DFT results

Formula; Space group; System; Functional; Remark; Result
AgBi2S3F; P21/m, #11; -; GGA-PBEsol; -; theoretical band-gap energy 0.5 eV
Mg7YZn5; Cm, #8; neutral Zn vacancy (V_Zn) (12-fold site), relative to the pure elements, supercell of 26 atoms; SevenNet-0 (machine-learned potential); -; formation energy 0.9 eV
BaRu2Ge2; Fddd, #70; neutral Ge vacancy (V_Ge), 30-site supercell; r²SCAN+SOC; -; near-Fermi-level density of states (DOS, window half-width ≈ 0.4 eV) 0.442 states/eV per atom
PbGe3Te12; I4/mmm, #139; -; SG4; -; near-Fermi-level density of states (DOS, window half-width ≈ 0.4 eV) 0.415 states/eV per atom
Ca2RhAgN; P4/mmm, #123; substitutional Zr impurity at the Ca site (Zr_Ca), 1 of 12 replaced; GGA-PBEsol; -; near-Fermi-level density of states (DOS, window half-width ≈ 0.4 eV) 0.403 states/eV per atom
FeNbGe2; P4/nmm, #129; -; r²SCAN; -; compression modulus 155 GPa
Cs3F2Cl; P-3m1, #164; (10-10) surface, 11.4 Å thick; GGA-PBEsol; -; ionization potential (IP) 5.3 eV
Hf5N4; R-3m, #166; substitutional O impurity at the N site (O_N) (site 2 of 2), 1 of 16 replaced; r²SCAN; -; ΔE_sub -0.9 eV
In6Ga6As11P; Amm2, #38; -; MACE-MPA-0 (machine-learned potential); -; heat of formation -0.2 eV/atom
barium aluminum niobate (Ba2AlNbO6); Fm-3m, #225; substitutional Mo impurity at the Nb site (Mo_Nb), 1 of 4 replaced; GGA-PBEsol; -; "total spin moment ms of the cell 1 μ_B; maximum site-projected spin moment 0.535 μ_B"
Ca3Cu2Zn2P4; P-3m1, #164; neutral Ca antisite on the Zn site (Ca_Zn), relative to the pure elements, supercell of 44 atoms; HSE06; doubtful: it includes the strain energy of another functional's geometry; formation energy 0.1 eV
Sc5SiTe4; I4/m, #87; (100) surface, 4.5 Å thick; HSE12s; -; E_vac − EF 3.5 eV
Ga5NP3As; R3m, #160; (11-20) surface, 3.8 Å thick; GGA-PBEsol; -; ionization potential (IP) 5.7 eV
MgTi2Mo; P4/mmm, #123; (110) surface, 6.8 Å thick; r²SCAN+rVV10; -; near-Fermi-level density of states (DOS, window half-width ≈ 0.2 eV) 1.338 states/eV per atom
Cu2HgSnSe3S; Cm, #8; -; r²SCAN; -; excess enthalpy over a mechanical mixture of I-42m Cu2HgSnSe4 and I-42m Cu2HgSnS4 1.968 meV per atom
perovskite gadolinium manganite; -; (100) surface, 11.1 Å thick; GGA-PBEsol; not the ground state; surface energy σ 1.1 J m-2
LuRh2 Laves phase; -; substitutional Ni impurity at the Rh site (Ni_Rh), 1 of 16 replaced; HSE06; -; near-Fermi-level density of states (DOS, window half-width ≈ 0.4 eV) 0.545 states/eV per atom
Ca3Zn2Ge4; C2/m, #12; (010) surface, 6.3 Å thick; r²SCAN+D3(BJ); -; surface energy σ 1.1 J m-2
Ti4VAl2C3; R3m, #160; neutral Ti vacancy (Vac_Ti) (site 3 of 4), 40-site supercell; r²SCAN; -; near-Fermi-level density of states (DOS, window half-width ≈ 0.4 eV) 0.371 states/eV per atom
Pt4PdCu4; I4/mmm, #139; (110) surface, 11.3 Å thick; HSE06; doubtful: it includes the strain energy of another functional's geometry; surface energy σ 1.8 J m-2
IrRh2Zn; I4/mmm, #139; substitutional Ni impurity at the Ir site (Ni_Ir), 1 of 8 replaced; TM; -; near-Fermi-level density of states (DOS, window half-width ≈ 0.4 eV) 0.853 states/eV per atom
YSc2S3; P-3m1; (11-20) surface, 3.7 Å film; MACE-MPA-0 (machine-learned potential); -; surface energy σ 0.9 J m-2
LiInSi2O6; C2/c; (001) surface, 7.6 Å film; vdW-DF; -; ionization potential (IP) 6.0 eV
Y2Cu4GaAl3; C222; Si substituting for Al (4-fold site), 1 in 9; r²SCAN; -; ΔE_sub 0.0 eV